Simulation summary

Within r2SCAN, Ti2Pd3 (space group Cmcm, no. 63) is found to have an intraband plasma frequency of 2.97 eV, a vF,rms of 2.80 ×10⁵ m/s, a ρλ of 17.3 ×10⁻¹⁶ Ω m², a smallest principal plasma frequency of 2.65 eV, an ωp,max of 3.21 eV and a resistivity scaling figure of merit ρλ for the best axis of 14.9 ×10⁻¹⁶ Ω m².
Y2RuGa4Ge2 (space group I4/mmm, no. 139) was studied in r2SCAN, where its intraband plasma frequency equals 3.70 eV, its vF,rms equals 5.17 ×10⁵ m/s, its ρλ equals 19.1 ×10⁻¹⁶ Ω m², its smallest principal plasma frequency equals 3.08 eV, its ωp,max equals 3.97 eV and its resistivity scaling figure of merit ρλ for the best axis equals 16.7 ×10⁻¹⁶ Ω m².
HfRhAl2 (space group Cmcm, no. 63) was studied in r2SCAN, where its intraband plasma frequency equals 4.07 eV, its vF,rms equals 4.78 ×10⁵ m/s, its ρλ equals 16.0 ×10⁻¹⁶ Ω m², its smallest principal plasma frequency equals 2.97 eV, its ωp,max equals 5.04 eV and its resistivity scaling figure of merit ρλ for the best axis equals 11.0 ×10⁻¹⁶ Ω m².
Tl3MnSb2Se6 (space group C2/m, no. 12) was studied in r2SCAN+rVV10, where its intraband plasma frequency equals 1.91 eV, its vF,rms equals 3.10 ×10⁵ m/s, its ρλ equals 44.9 ×10⁻¹⁶ Ω m², its smallest principal plasma frequency equals 1.87 eV, its ωp,max equals 2.00 eV and its resistivity scaling figure of merit ρλ for the best axis equals 41.7 ×10⁻¹⁶ Ω m².